DFT results

LAK ΔSCF on r2SCAN geometries run on InGaZnO4 with an amorphous structure, Zn atom (neighbours O at 1.85, 1.93, 2.00 and 2.11 Å; nearest metal Ga at 2.74 Å; 2.32 Å from the defect) at interstitial H (charge +1; as a hydroxyl; nearest metals Zn at 2.3 Å, In at 2.5 Å, In at 2.6 Å, Ga at 2.8 Å and Zn at 3.0 Å) (remark: not checked against measurements; a learned potential made the glass; without the cell's charged background, about 0.2 eV higher per unit of positive charge) finished: Zn 2p core-level shift (CLS) from the mean Zn binding energy in the pristine film = 0.13 eV